Task: estimate the PET-OMat-S (machine-learned potential) result for the (001) face of oP10-iron tetraboride (film 9.0 angstroms in thickness).
Answer: specific surface energy 2.50 J m⁻²

Q: What does PBEsol give for the (010) surface of CuClI in P-1 (11.7 Å film)?
A: The specific surface energy is 0.38 J m⁻².